Simulation summary

Within r²SCAN+rVV10, polar monolayer CuGaP₂Se₆ carrying a H-MoTe₂ monolayer on top (√3×√3 on 1×1 cells, rotated by 30°, the polar layer strained to fit, the polar layer's dipole towards H-MoTe2, which lies on its side with the Cu) (remark: not checked against measurements; the polarity is only the starting one, as the polar layer doesn't keep both) is found to have a valence band offset (H-MoTe2's edge minus the polar layer's) of 0.005 eV, a valence band edge of H-MoTe2 relative to the vacuum below the polar layer of -5.013 eV, a conduction band offset (H-MoTe2's edge minus the polar layer's) of 0.312 eV and a conduction band edge of H-MoTe2 relative to the vacuum below the polar layer of -3.818 eV.